DFT results

- defect chalcopyrite ZnGa2Se4: DFT (r2SCAN) ρ_calc 5.103 g/cm3, mean nearest-neighbour distance 2.428 Å, a-axis length 5.567 Å, lattice parameter c 10.94 Å, mean bond length between the Ga site and its 4 nearest neighbours 2.422 Å [expt.: density = 5.21 g/cm³ (defect chalcopyrite, structure assignment uncertain), a = 5.496, c = 10.99 Å (thiogallate)]
- anti-ThCr2Si2-type Gd2BiO2: DFT (PBEsol) mean atomic volume 20 Å3/atom
- MgScHf in I4mm, no. 107: HSEsol mean atomic volume 23 Å3/atom
- MgGeN2 in I-42d: DFT (PBEsol) ΔE_f -0.7 eV atom⁻¹
- PdSn4 in Ccce, no. 68, lattice fixed to that of AuSn4: r2SCAN+D3(BJ)+SOC density of states N(E) averaged over approximately E_F ± 0.2 eV 0.355 states/eV per atom
- ScGaAl2N4 in P3m1: DFT (PBEsol) static dielectric constant ε_0 11
- B2S3 in Cmc2_1, no. 36, ε = +1% along [100], all other strain components zero: HSE12s computed electronic band gap 3.2 eV [expt.: unstrained B2S3 (phase not stated): band gap = 3.7 eV]
- Ba2SeH2 in I4/mmm, no. 139, (100)-plane biaxial strain: +0.5%: DFT (PBEsol) mean atomic volume 23 Å3/atom
- Sc2Si in Cmcm, no. 63, lattice fixed to that of Y2Si: HSE03+SOC computed electronic band gap 0.0 eV
- TiNbAu in P-3m1, no. 164: hybrid DFT (HSE06) ΔE_f -0.2 eV atom⁻¹
- Ba2Mg2Al5Ga in C222, no. 21: DFT (PBEsol) (remark: doubtful: it relaxed to a cell whose proportions differ from the given one's by over 8%) density of states N(E) averaged over approximately E_F ± 0.4 eV 0.375 states/eV per atom, G_Hill 32.89 GPa, VRH Young's modulus 80.18 GPa, max. Γ phonon freq. (computed cell) 333.5 cm⁻¹, formation energy referenced to the I-4m2 phases of BaMgGa3 and BaMgAl3 14.53 meV atom⁻¹, polycrystalline Poisson's ratio ν (Hill average) 0.219
- infinite-layer CaCuO2, (110)-plane biaxial strain: +0.8%: MS-PBEl density of states N(E) averaged over approximately E_F ± 0.2 eV 0.174 states/eV per atom, average Fermi velocity 6.870 10⁵ m/s, strain energy per atom 0.984 meV atom⁻¹, average in-plane normal stress (+ tensile, − compressive) 1.995 GPa